1. PdCa3 (space group Pnma): r2SCAN meta-GGA electron–phonon mass-enhancement parameter λ 0.15, share of the total EPC constant due to the three lowest-frequency phonon branches 24 %, critical temperature for superconductivity 0.00 K, T_c^aniso 0.00 K, electronic specific heat coefficient γ including electron-phonon enhancement 5.9 mJ/(K² mol of formula units), N_↑(E_F) + N_↓(E_F) 0.54 per eV per atom
2. Ag3AsS4 (space group I-42m): r2SCAN meta-GGA ΔH_f -0.14 eV per atom
3. SrHI (space group P4/nmm), T/K = 300: r²SCAN+rVV10 100 × F_cubic/F_harmonic at classical thermal displacements 21, four-phonon percentage of the total scattering rate of heat-carrying phonons 10, percentage contribution of tunneling to thermal conductivity 3
4. Fe3K4F12 (space group C2/m): r²SCAN+U shortest Fe–F bond length 1.88 angstrom, shortest K–F bond length 2.66 angstrom
5. TiMgSiO5 (space group Cc): r2SCAN meta-GGA refractive index n_b (E ∥ b) 1.901, refractive index n for polarisation along θ = 71° from z, φ = 0° from x 1.933, refractive index n for polarisation along θ = 19° from z, φ = 180° from x 2.083
6. Sr3Ba3Sb2N2 (space group P63/mmc): r²SCAN+rVV10 (remark: has imaginary modes) phonon cut-off frequency ν_max 420 cm⁻¹
7. BiAlS3 (space group P21/c): r²SCAN and r²SCAN+rVV10 electronic part of the relative permittivity (ε_el) 7.39, ionic dielectric constant 13.7, optical index n 2.72, birefringence 0.283, normal-incidence reflectivity from ε_∞ 0.214, clamped-ion polarisability 19.2 Å³ per formula unit
8. MgPtB2O6 (space group R-3): r2SCAN meta-GGA formation energy relative to the convex hull 1 meV/atom, E_coh per atom 5.81 eV per atom, mass per unit volume 6.07 g/cm^3, DFT+SOC formation energy -2.136 eV per atom